Simulation summary

Formula & Symmetry & System & Theory & Remark & Result \\
\hline
MgAg2SnSe3Te & Cm & - & r²SCAN+SOC & - & hole mass (harmonic mean over directions) 0.179 m_e \\
CsNdS2 & P63/mmc & at 3 GPa & PBEsol & - & largest spin moment on one atom 2.895 μB \\
Ba3Sc2Cu2O5S2 & I4/mmm & - & PBEsol & without LO-TO splitting & top optical phonon 709 cm-1 \\
CrRh$_2$Sn & I4/mmm & uniaxial strain ε = +1% along [110] & PBEsol+DMFT & - & largest lasting moment of a d shell in the paramagnet 3.553 μB; largest instantaneous moment of a d shell 3.780 μB \\
Na$_2$LiO$_3$ & Cm & - & r2SCAN & - & lattice constant a 5.971 Å; lattice constant b 10.96 Å; lattice constant c 4.939 Å; density 2.236 g/cm³; mean distance to the nearest neighbour 1.823 Å; β of the conventional cell 111.9 ° \\
HfPt$_6$Si$_4$ & P$\bar{6}$m2 & - & HSE06 & - & density of states within about 0.4 eV of the Fermi level 0.227 states/eV per atom \\
SrHOI & P63mc & - & r2SCAN & - & volume 22.8 Å³/atom \\
Ba$_4$Li$_3$AgAs$_4$ & Imm2 & - & r2SCAN & - & calculated band gap 1.02 eV \\
NiCoGe$_2$Si$_2$ & R3m & - & PBEsol & - & elastic constant C33 242.6 GPa; elastic constant C44 56.01 GPa; Drude plasma energy (mean over directions) 5.280 eV; Drude plasma energy (in the basal plane) 5.281 eV; Drude plasma energy (along c) 5.277 eV; resistivity times mean free path, ρλ (mean over directions) 15.73 10⁻¹⁶ Ω m² \\
Cr5Pt & Cmmm & - & r2SCAN & doubtful & bulk modulus 129 GPa \\
trigonal Se & P3121 & -2% biaxial strain in the (0001) plane & LDA & doubtful: it relaxed to a cell whose proportions differ from the given one's by over 8% & energy relative to the unstrained cell 3.557 meV/atom; mean in-plane stress, positive in tension -1.060 GPa \\
SnPbTi$_2$O$_6$ & P4mm & - & PBEsol & - & elastic constant C13 62.70 GPa; elastic constant C33 50.91 GPa; elastic constant C44 15.84 GPa; Poisson's ratio (Hill average) 0.315; longitudinal speed of sound in a polycrystal 4.198 km/s; transverse speed of sound in a polycrystal 2.182 km/s \\